Simulation summary

We ran r2SCAN on the Ag_Zn–v_O center in ZnO (zinc monoxide) (N↑ − N↓ equivalent to 1 μB at q = 0 and 0 μB at q = -1) (remark: one charge is never the lowest (negative U); such energies were too low in their lab check) and found that its vertical defect-to-conduction-band transition energy, initial charge -1 is 1.06 eV and its vertical photoluminescence energy for hole capture at charge -1 is 0.20 eV.

When the point defect Co_Ti in anatase titanium(IV) oxide (I4₁/amd) (total spin moment of 3 μB in the +2 charge state and 2 μB in the +1 charge state, with a metastable structure in the +2 charge state) is calculated with HISS (remark: the same atoms are lower as another defect; the host also self-traps holes; such values missed their lab check), the vertical optical transition energy for hole ionization at q = +2 is 2.34 eV.

When Al on Si's site next to Sn on Si's site in α-quartz SiO2 (P3221) (net spin 0 μB at charge -1 and 1 μB at charge -2) is calculated with DD-r²SCAN (remark: the same atoms are lower as another defect; the pair isn't bound at some charges; such values missed their lab check), the vertical defect-to-conduction-band transition energy, initial charge -2 is 3.63 eV and the vertical photoluminescence energy for hole capture at charge -2 is 6.95 eV.

We ran r2SCAN on the Ca_Ga–v_Ga center in monoclinic gallium sesquioxide (Ga sites: CN = 4 to O, d_avg = 1.84 Å, and CN = 4 to O, d_avg = 1.84 Å, M = 4 μB (q = +2), 3 μB (q = +1), metastable at q = +1) (remark: it has rearranged away from the named sites; one charge is never the lowest (negative U); the same atoms are lower as another defect; the spin is unsure; one charge would lose its carrier to a band; the host also self-traps holes; such energies were too low in their lab check) and found that its vertical optical transition energy for hole ionization at q = +2 is 0.77 eV.

We ran HISS on the C_N–Hᵢ center in beta-trisilicon tetranitride (N site surrounded by 3 Si atoms averaging 1.74 Å away, m_tot(q = -1) = 1 μB, m_tot(q = -2) = 0 μB, q = -1 not in its ground-state configuration) (remark: one charge is never the lowest (negative U); the pair isn't bound at some charges; such values missed their lab check) and found that its vertical defect-to-conduction-band transition energy, initial charge -2 is 4.36 eV and its vertical photoluminescence energy for hole capture at charge -2 is 2.26 eV.

We ran HSE06 on the point defect C_O in bixbyite diindium trioxide (Ia3̄) (N↑ − N↓ equivalent to 1 μB at q = +3 and 0 μB at q = +2) (remark: it has rearranged away from the named sites; a lower state was found; one charge is never the lowest (negative U); such energies were too low in their lab check) and found that its vertical defect-to-conduction-band transition energy, initial charge +2 is 2.02 eV.

We ran HSE06 on the Zn_Al–Hᵢ center in AlN (aluminium nitride) (total spin moment of 0 μB in the 0 charge state and 1 μB in the -1 charge state, with a metastable structure in the 0 charge state) (remark: one charge is never the lowest (negative U); such energies were too low in their lab check) and found that its vertical defect-to-conduction-band transition energy, initial charge -1 is 4.57 eV and its vertical photoluminescence energy for hole capture at charge -1 is 1.02 eV.

We ran HSE06 on the v_Ge–Fᵢ center in Ge (germanium) (N↑ − N↓ equivalent to 2 μB at q = -1 and 1 μB at q = -2) (remark: the spin is unsure; a lower electronic state was found; such energies were too low in their lab check) and found that its vertical defect-to-conduction-band transition energy, initial charge -2 is 0.39 eV and its vertical photoluminescence energy for hole capture at charge -2 is 0.40 eV.

When the Ti_Hf–Hᵢ center in monoclinic hafnium(IV) oxide (P2₁/c) (N↑ − N↓ equivalent to 1 μB at q = -2 and 2 μB at q = -3) is calculated with HSE06 (remark: the pair isn't bound at some charges; such energies were too low in their lab check), the vertical defect-to-conduction-band transition energy, initial charge -3 is 1.20 eV.

We ran DD-r²SCAN on the W_In–Zn_Ga center in InGaZnO₄ (indium gallium zinc oxide) (P2/m) (cation-ordered structure, In site coordinated by 6 O, average distance 2.19 Å, total magnetic moment 1 μB for q = +1 and 2 μB for q = 0, metastable configuration for q = +1) (remark: such values missed their lab check) and found that its vertical defect-to-conduction-band transition energy, initial charge 0 is 1.73 eV and its vertical photoluminescence energy for hole capture at charge 0 is 2.35 eV.

When N on O's site in hexagonal La2O3 (P-3m1) (net spin 1 μB at charge +4 and 2 μB at charge +3, in a metastable form at charge +4) is calculated with HISS (remark: may be a broken-symmetry spin state; one charge is never the lowest (negative U); the host also self-traps holes; such values missed their lab check), the vertical optical transition energy for hole ionization at q = +4 is 1.87 eV.

When the point defect Zn_Y in cubic yttrium sesquioxide (at the Y site with 6 O neighbors (average distance 2.28 Å), spin moment 2 μB in the +1 charge state and 1 μB in the 0 charge state) is calculated with HSE06 (remark: the same atoms are lower as another defect; the host also self-traps holes; such energies were too low in their lab check), the vertical optical transition energy for hole ionization at q = +1 is 2.02 eV.